Simulation summary

trigonal Al3Pt2 in #164, Zn substitutional on Pt, 1 out of 18; optB86b-vdW; DOS within ~0.4 eV of EF: 0.180 states/eV per atom
Fe3C-type Pt3Si, Au substitutional on Pt (10-fold site), 4.17% Au substitution; r2SCAN; DOS within ~0.4 eV of EF: 0.307 states/eV per atom
cubic Al4NbZr in #216, Sc substitutional on Zr, 1 out of 4; r2SCAN; DOS within ~0.4 eV of EF: 0.359 states/eV per atom
tetragonal InCo2U2 in #127; r2SCAN+rVV10; DOS within ~0.4 eV of EF: 1.829 states/eV per atom
Sr2MgAg3Al4 in P-4m2; v2-sregTM; DOS within ~0.4 eV of EF: 0.527 states/eV per atom
tetragonal Ga4ZnBa2Ge3 in #115, neutral Ga-site vacancy (site 2 of 3), 30-atom supercell; r2SCAN; DOS within ~0.4 eV of EF: 0.279 states/eV per atom
K2AuBr4 in P4/mmm, neutral Au-on-Br antisite, 28-atom cell; r2SCAN+SOC; DOS within ~0.4 eV of EF: 0.179 states/eV per atom
orthorhombic GaZn3Sr4 in #25, neutral Zn-site vacancy (site 3 of 3), 32-atom supercell; HSE06; DOS within ~0.4 eV of EF: 0.661 states/eV per atom